Calculated properties

With DFT-r2SCAN, we obtain for Ar at the Σ3 (112)[1-10] symmetric tilt grain boundary in bcc Mo (one solute atom per 0.73 nm²) (remark: only its sign was checked against measurements) a solute-induced change in the work of separation per solute atom in the Rice-Wang model, lowest-energy site on either fracture surface (negative = embrittling) of -7.83 eV and a change in ideal work of separation per area, solute in its most stable free-surface site on either side of -1.72 J/m2.
With LAK on r²SCAN geometries, we obtain for 4H-SiC (P63mc) with Se on 1.56% of the Si sites (7.6×10²⁰ cm⁻³) (periodic array of neutral dopants, site beside 4 C (quasi-cubic), at the undoped r2SCAN lattice, site symmetry 3m, no spin-orbit coupling) (remark: not checked against measurements; another form is close in energy, and other methods may prefer it; one dopant per cell can't show mixed charge states) a ratio of free-carrier concentration in the host bands to dopant concentration of 0.00.
Calculations on neutral aqueous hydrolysis of In(OH)$_{2}$(H$_{2}$O)–AsH$_{2}$ (a cluster mimicking InAs) at the In–As bond (1 further explicit water, in pure water, hydrolysis) with ωB97M-V/C-PCM//B3LYP-D4 (remark: this method missed its lab check; a structure keeps a stray imaginary mode; includes the metal's uptake of water; the metal may hold too few waters) yield a Gibbs free energy of the product complex relative to the separated reactants at 25 °C of 61.4 kJ/mol.
With DFT-HSE06, we obtain for interstitial O near the SiO$_{2}$/4H-SiC interfaces on both polar faces (0.7 Å into the amorphous SiO2 from interface 1, the Si face, (0001), of 4H-SiC against SiO2, bonded to 1 C + 1 Si at charge +2, bonded to 1 Si at charge -2) (remark: one site in one model; a metastable level; this method missed its lab check) an E$_{opt}$(+2 → +1) above E$_{V}$ of 4H-SiC of 1.55 eV, a lattice relaxation energy following the vertical +2 → +1 transition of 0.89 eV, an E$_{opt}$(+1 → +2) above E$_{V}$ of 4H-SiC of -0.15 eV, a lattice relaxation energy following the vertical +1 → +2 transition of 0.82 eV and a ΔQ = (Σ m$_{i}$ ΔR_i²)^½ between charge states +2 and +1 of 1.8 amu^½ Å.
With ωB97M-V/SMD//B3LYP-D4, we obtain for the aqueous cleavage of the Si-Si bond of SiH2-SiH2 in the ring SiH2(SiH2)4 (a cluster model of amorphous silicon) by water (3 further explicit waters, in pure water, direct path with no adduct) (remark: this method missed its lab check) a Gibbs free energy barrier at 25 °C (largest rise from the reactants or any preceding minimum) of 116.2 kJ/mol and a log10 of the Eyring rate constant per bond (s⁻¹) in pure water at 25 °C of -7.6.
Calculations on a shorted capacitor of wurtzite Al0.67Sc0.33N (0001) between Ti-ended TiN(111) electrodes (8 cation planes thick, ordered alloy with zigzag chains of the rarer cation, rock-salt TiN strained to fit the film, abrupt single-domain model, with Al in place of all the outermost cations at its top interface, polarized away from the top interface) with r²SCAN+rVV10 (remark: not checked against measurements; the electrode is strained by up to 5.6%) yield a through-thickness electric field in the film (positive along P, negative against it) of 6.3 MV/cm.
Calculations on an O atom (bonded to 1 In, 1 Ga and 1 Zn; 3.04 Å from the defect) at an O vacancy with one H 2.1 Å away (charge -1; as H on metal; the missing O was bonded to 2 In and 2 Zn; the metals nearest to the vacant site are In at 1.4 Å, Zn at 2.2 Å, Zn at 2.6 Å, Zn at 2.7 Å and In at 2.7 Å) in amorphous In-Ga-Zn oxide (In:Ga:Zn = 5:1:6) with LAK on r²SCAN geometries (remark: such values missed their lab check; a learned potential made the glass; the structure isn't a minimum in HSE06; it may ionize in a larger cell; metals trap two of the electrons, and in HSE06 such forms are almost never as stable as charge +1) yield an oxygen-17 quadrupolar coupling C_Q of 4.68 MHz.
With r²SCAN+rVV10, we obtain for a surface Ni atom (bonded to 4 Si, and to C and Co of the adsorbate; 0.1 Å above the adsorbate-free surface's top heavy atom) beside intact adsorbed CoCp(CO)2 on clean NiSi(010) (Pnma setting, b the shortest axis) (coverage 0.89 per nm²) (remark: the thin slab distorts; the surface is metastable, as it has a lower form; partly dissociated, with a bond stretched by over 18%) a minimum Ni–Si bond length of 2.26 Å, a length of the longest nickel–silicon bond of 2.33 Å, a substrate–adsorbate bond distance d(Ni–C) of 2.07 Å and a substrate–adsorbate bond distance d(Ni–Co) of 2.50 Å.
With optB86b-vdW, we obtain for a bilayer of GaSe-type Ga2SSe (S-Ga-Ga-Se from the bottom) on H-MoTe2 in AbA CbbC stacking (sites lettered from the bottom, anions in capitals, strained to a common lattice) (remark: not checked against measurements; sensitive to the choice of valence shells) an energy relative to AbA BaaB stacking of 9.08 meV per unit cell and a vdW gap d$_{vdW}$ (atomic plane to atomic plane) of 3.321 Å.
Calculations on substitutional P on the W site in amorphous Ru$_{46}$W$_{28}$N$_{26}$ (mean over sites) with RPBE on r²SCAN geometries (remark: not checked against measurements; a learned potential made the glass; some hops differ from the host atom's; only 1 site gave a value; sites were chosen for an easy hop of the host's atom) yield an E$_{bind}$ to an adjacent W vacancy (> 0 for attraction) of 1.03 eV and an E$_{a}$(vacancy hop) − E$_{a}$(W self-hop), from barrier difference minus vacancy binding of 0.17 eV.
Calculations on planar-constrained hexagonal h-GaN with 8.33% of the cations replaced by Fe (stress-free, one quasi-random Ga44Fe4N48 cell) with DFT-PBEsol (remark: not checked against measurements) yield a total energy difference with respect to the wurtzite phase of 423.8 meV per formula unit.
Calculations on ZrO$_{2}$:(Ga,V) in the polar Pca2₁ phase, on 3.12% and 3.12% of cation sites respectively (stress-free, one quasi-random Zr30GaVO64 cell) with DFT (LDA) (remark: not checked against measurements) yield a K$_{VRH}$ of 207 GPa and a VRH shear modulus of 99 GPa.
Calculations on the reaction CO* → C* + O* on Al/Co-terminated CoAl(110) precovered with 6.6 O per nm² (0.91 nm² cell) with harmonic transition-state theory on RPBE//rev-vdW-DF2 (remark: any barrier to entering the layer is left out) yield a log10 of the reactive sticking probability at 300 °C, assuming no blocking by the layer of -4.4.
With optB88-vdW//rev-vdW-DF2, we obtain for conversion of the ring species cyclo[CCHCH$_{2}$CH$_{2}$CHCHCH$_{2}$CH]* to cyclo[CCH$_{2}$CH$_{2}$CHCCHCH$_{2}$CH]* with release of H* onto Pt(111) (remark: the same calculation in rev-vdW-DF2 missed its lab check) an E$_{TS}$ − E$_{IS}$, with the adsorbed reactant as initial state of 0.62 eV.
Calculations on gaseous B(NHMe)3 (name: tris(methylamino)borane) with binary-encounter-Bethe (BEB) theory on G0W0 levels//ωB97X-D3(BJ) (remark: not checked against measurements) yield a total electron impact ionisation cross-section at 70 eV of 19.2 Å², a total electron impact ionisation cross-section at 100 eV of 18.7 Å², a total electron impact ionisation cross-section at 200 eV of 14.9 Å², a total electron impact ionisation cross-section at 500 eV of 8.72 Å² and a total electron impact ionisation cross-section at 1000 eV of 5.28 Å².
Calculations on AlH(CH3)2 adsorbed on Al-terminated γ-TiAl(110) precovered with 17.5 F per nm² (1.37 nm² cell) with rev-vdW-DF2 (remark: the surface itself rearranges; an adsorbed state may be short-lived; it may split as it lands; the layer has a lower arrangement that the search missed; the search may have missed a lower arrangement of the layer; may include a further rebuilding of the surface) yield a Bader charge on the adsorbate (net) of 0.13 e, an adsorbate-induced work function change of -0.54 eV and a highest harmonic vibrational frequency of the adsorbate of 3015 cm⁻¹.
Calculations on the reaction AlH3(N(CH3)3)* → AlH3* + N(CH3)3* on Al-terminated Al3Ta(110) precovered with 5.7 I per nm² (1.4 nm² cell) with rev-vdW-DF2 (remark: this method missed its lab check on clean surfaces' barriers; the surface itself rearranges; the layer rearranges into a higher form than its reference, and a lower one may exist; only an estimate, as no saddle converged) yield an apparent activation barrier, referenced to the gas-phase reactant of -0.48 eV.
With DFT-r2SCAN, we obtain for the V$_{S}$–H$_{i}$ pair in 2H-MoS$_{2}$ (2H polytype, at the measured lattice, charge -1, C3v symmetry, local vibrational mode: the 2nd highest of 2, 2-fold degenerate) a harmonic vibrational wavenumber of 542 cm⁻¹ and a harmonic vibrational wavenumber (fewer displacements, as in the comparison of functionals) of 547 cm⁻¹.
Calculations on Ir diffusing by the vacancy mechanism in ZrSi$_{2}$ in Cmcm (on Zr's site, paired with a vacancy of Zr, axes c < a < b) with optB86b-vdW on r²SCAN geometries (remark: not checked against measurements) yield an impurity–vacancy binding energy (positive if attractive) of 0.09 eV.
Calculations on the reaction AlH3(N(CH3)3)* → AlH2(N(CH3)3)* + H* on Rh(111) precovered with 2.5 Me-amd per nm² (1.57 nm² cell, Me-amd: N,N'-dimethylacetamidinate) with harmonic transition-state theory on optB88-vdW//rev-vdW-DF2 (remark: the same calculation in rev-vdW-DF2 missed its lab check on clean surfaces' barriers; it may split as it lands; may be too fast, as any rise to the separated fragments isn't counted) yield a log10 of the rate constant of the forward reaction in s⁻¹ at 200 °C of 12.0, a log10 of the rate constant of the forward reaction in s⁻¹ at 300 °C of 12.2 and a log10 of the rate constant of the forward reaction in s⁻¹ at 400 °C of 12.3.
With G0W0@ωB97X-D3(BJ)//ωB97X-D3(BJ), we obtain for gaseous EtOH (name: ethanol) (remark: not checked against measurements) an IE of occupied level 8, numbered from the top with degenerate levels merged of 20.7 eV, an IE of occupied level 9, numbered from the top with degenerate levels merged of 24.4 eV and an IE of occupied level 10, numbered from the top with degenerate levels merged of 31.9 eV.
With LAK ΔSCF on r²SCAN geometries, we obtain for a Ga atom (neighbours O at 1.92, 1.96 and 1.99 Å; H at 1.61 and 1.87 Å; nearest metal Ga at 3.02 Å; 1.61 Å from the defect) at an O vacancy holding two H (charge 0; as two H on metals; the missing O was bonded to 2 Ga and 1 Zn; nearest metals Ga at 1.7 Å, Ga at 1.9 Å, Zn at 2.0 Å, Ga at 3.0 Å and Ga at 3.2 Å) in a-GaZnO (Ga:Zn = 5:1) (remark: not checked against measurements; a learned potential made the glass) a Ga 2p binding energy relative to the average for gallium in the defect-free film of 0.10 eV.
Calculations on B on Si's site next to F on O's site in Si2N2O in Cmc21 (charge -1, spin 1/2, about C1 symmetry) with r²SCAN on HSE06 geometries (remark: this charge is never the stable one) yield a combined contribution of all boron atoms to the net spin magnetisation of 0.02 electrons, a combined contribution of all fluorine atoms to the net spin magnetisation of 0.12 electrons, a combined contribution of all nitrogen atoms to the net spin magnetisation of 0.22 electrons, a combined contribution of all oxygen atoms to the net spin magnetisation of 0.04 electrons and a combined contribution of all silicon atoms to the net spin magnetisation of 0.60 electrons.
With DFT-r2SCAN, we obtain for AlAs in F-43m (under a constant hydrostatic pressure of 4 GPa, in shear on (111) along [11-2], other stresses relaxed, stress and strain counted from the hydrostatic state) a d$_{min}$(Al–As) at peak stress (neighbor pairs of the unstrained lattice) of 2.41 Å and a maximum Al–As bond length at peak stress (bonds as defined in the unstrained crystal) of 2.48 Å.
With DFT-r2SCAN, we obtain for Rh on In's site in InAl3P4 in P-43m (an ordered alloy) (remark: this charge state isn't settled) a Bader charge of the Rh atom in charge state 0 of 0.07 e.
Calculations on Sn substituting for Al at the Σ3 (111)[1-10] symmetric tilt grain boundary in NiAl with the CsCl structure (one solute atom per 0.57 nm²) with DFT-PBEsol (remark: not checked against measurements; the fracture surfaces are metastable) yield a solute-induced change in the work of separation per solute atom in the Rice-Wang model, lowest-energy site on either fracture surface (negative = embrittling) of -1.20 eV.
Calculations on Zn on Ga's site next to a vacancy of As in zinc-blende GaAs in F-43m (charge +2, atom: Zn with 3 As at 2.38 Å, part of the defect) with HSE06 ΔSCF on r²SCAN geometries (remark: such values missed their lab check, which had only other elements; one k-point can split like atoms by about 0.3 eV) yield a Zn 2p core-level shift with respect to Zn_Ga in the -1 charge state of 1.26 eV.
With HISS, we obtain for substitutional zinc (Zn_In) near the interface in an amorphous HfO$_{2}$-on-In$_{2}$O$_{3}$ stack, both layers amorphous (3.1 Å into the amorphous In2O3 from interface 1) (remark: one site in one model; a metastable level in HSE06; includes a wider rearrangement of the stack; the same calculation in HSE06 missed its lab check) an E(0/-1) − E$_{V}$, with E$_{V}$ of amorphous In$_{2}$O$_{3}$ of 1.31 eV.
Calculations on the S$_{O}$–Ta$_{Hf}$ pair in baddeleyite-type HfO$_{2}$ (charge +1, on the O site with 3 Hf at 2.04 to 2.14 Å, atom: Hf with 6 O at 2.03 to 2.25 Å and 1 S at 2.55 Å, 2.6 Å from the defect) with r²SCAN ΔSCF (remark: such values missed their lab check, which had only other elements; the frozen core may make Hf's shifts 10 to 20% too large) yield an E$_{B}$(Hf 4f) − E$_{B}$(Hf 4f, perfect crystal) of 0.14 eV, an initial-state component of the hafnium 4f XPS chemical shift, referenced to the defect-free host of 0.29 eV and a final-state contribution to the Hf 4f core-level shift relative to the perfect crystal of -0.15 eV.
Calculations on a free-standing (-111) slab of monoclinic (P21/c) Hf$_{0.5}$Zr$_{0.5}$O$_{2}$ with 6 cation layers (Hf and Zr in alternate planes, with 2 H2O taken up on each face, doped with 2 Gd for Hf and 1 O vacancy per 44 Å² cell, dopants in the middle layers) with one-shot HSE06 on r²SCAN+rVV10 orbitals and geometries (remark: not checked against measurements; sensitive to the arrangement of H; the k-mesh can miss a band edge; 4f levels left out) yield an ionisation energy at the face with the higher vacuum level before doping of 7.38 eV, an IE on the side of the slab with the lower vacuum level before doping of 6.87 eV, a χ at the face whose vacuum level was higher before doping of 2.37 eV, an electron affinity at the face with the lower vacuum level before doping of 1.87 eV and a theoretical band gap (counting any surface states) of 5.00 eV.
With HISS, we obtain for an H interstitial near the SiO$_{2}$/GaN(1-100) interface (4.6 Å into the amorphous SiO2 from interface 1, bonded to 1 O at charge +1, bonded to 1 Si at charge -1, Fermi level at the VBM of GaN, against H2 molecules) (remark: one site in one model; not checked against measurements) a formation energy of the defect with charge q = 0 of 2.27 eV.
With HSE06 on r²SCAN geometries, we obtain for an O atom (bonded to 4 Ga; to 3 Ga without the defect; 4.00 Å from the defect) at an O vacancy with one H 3.2 Å away (charge -1; as H on metal; the missing O was bonded to 3 Ga; the metals nearest to the vacant site are Ga at 1.6 Å, In at 1.8 Å, Ga at 2.1 Å, Ga at 3.1 Å and Ga at 3.4 Å) in a-InGaO (In:Ga = 1:5) (remark: such values missed their lab check; a learned potential made the glass; metals trap two of the electrons, and in HSE06 such forms are almost never as stable as charge +1; the sign means little, as η is near 1) an oxygen-17 quadrupolar coupling C_Q of 1.52 MHz.